Simulation summary

r2SCAN+SOC predicts that ScFeSi (P6̄2m, no. 189) has a net magnetic moment μ of 0.58 Bohr magnetons per atom.
HSEsol+SOC gives a freestanding sheet of Hf₂ZrS₃Se₃ (P31m, no. 157) (3 layers) an electron effective mass m* of 0.42 m₀.
HISS+SOC gives the (100) surface of Al5P2As3 (C2) (17.7 Å film) a computed direct gap Eg,dir of 1.314 eV.
SCAN+rVV10 gives In-site Ge (site 1 of 2) in Pt₁₂PdIn₃ (P4/mmm, no. 123) (1 in 6) a density of electronic states g(E) within roughly 0.4 eV on either side of the Fermi level of 0.785 states/eV per atom.